Be4PN2 (space group Fd-3m) by r2SCAN → enthalpy of formation -0.65 eV/atom